Calculated properties

Formula, Space group, Case, Theory, Result
V4C3Si, P63/mmc, "Ta substituting for V (6-fold site), 4.17% Ta", DFT (r2SCAN), DOS within ~0.4 eV of EF 0.604 states/eV per atom
Mo3SnS6Se2, P3m1, "aluminum-for-tin substitution (Al_Sn), on 1 of 4 sublattice sites", hybrid DFT (HSE06), DOS within ~0.4 eV of EF 0.087 states/eV per atom
intermetallic Ba2SrAg, Pnma, -, DFT-PBEsol, DOS within ~0.4 eV of EF 1.161 states/eV per atom; Hill shear modulus 6.83 GPa; Hill-averaged Young's modulus 17.65 GPa; ν_VRH 0.292; polycrystalline longitudinal sound velocity 2.284 km s⁻¹; transverse wave speed cT in a polycrystalline solid 1.238 km s⁻¹
calcium platinum silicide (Ca2Pt6Si3), P31m, "arsenic-for-silicon substitution (As_Si), on 1 of 9 sublattice sites", HSE12, DOS within ~0.4 eV of EF 0.271 states/eV per atom
silver copper titanium sulfide (AgCu2TiS4), I-42m, -, hybrid DFT (HSE06), DOS within ~0.4 eV of EF 0.556 states/eV per atom
barium lanthanum yttrium telluride (Ba4La3YTe8), R-3m, -, mBEEF, DOS within ~0.4 eV of EF 0.634 states/eV per atom
intermetallic PdAu2In3Sn, P-1, -, DFT (r2SCAN), DOS within ~0.4 eV of EF 0.334 states/eV per atom
Cu2AsO4, I41/amd, "silicon-for-arsenic substitution (Si_As), on 1 of 4 sublattice sites", DFT-PBEsol, DOS within ~0.4 eV of EF 0.314 states/eV per atom; electron spin polarization in an energy window around EF -63.67 %; M_tot per cell 4.972 μ_B; largest local spin magnetic moment μ_spin 0.433 μ_B
intermetallic ScRhCu4, F-43m, "neutral scandium antisite on the copper site (Sc_Cu), 24-atom simulation cell", DFT-PBEsol, DOS within ~0.4 eV of EF 0.569 states/eV per atom
intermetallic VFeCoGa, F-43m, "neutral gallium vacancy (Vac_Ga), 32-atom simulation cell", DFT-PBEsol, DOS within ~0.4 eV of EF 0.866 states/eV per atom; electron spin polarization in an energy window around EF 28.92 %; M_tot per cell 4.787 μ_B; largest local spin magnetic moment μ_spin 0.464 μ_B
intermetallic Ti4NiCu, P4/mmm, -, optPBE-vdW, DOS within ~0.4 eV of EF 0.809 states/eV per atom
intermetallic MnFePtNi5, Pmmm, "vanadium-for-manganese substitution, on 1 of 4 sublattice sites", DFT (r2SCAN), DOS within ~0.4 eV of EF 0.580 states/eV per atom; electron spin polarization in an energy window around EF -31.70 %; M_tot per cell 39.13 μ_B; largest local spin magnetic moment μ_spin 3.838 μ_B
NiTa2Se6, -, "Br substituting for Se (site 2 of 3) in a sheet, 1 in 18", DFT (r2SCAN), DOS within ~0.4 eV of EF 0.199 states/eV per atom
TaMo8, I4/mmm, -, HISS, DOS within ~0.4 eV of EF 0.399 states/eV per atom
intermetallic Mn2FeCo, Pmm2, "aluminum-for-iron substitution (Al_Fe), on 1 of 8 sublattice sites", DFT-PBEsol, DOS within ~0.4 eV of EF 1.194 states/eV per atom
intermetallic YRu2, P63/mmc, -, DFT (r2SCAN), DOS within ~0.4 eV of EF 1.025 states/eV per atom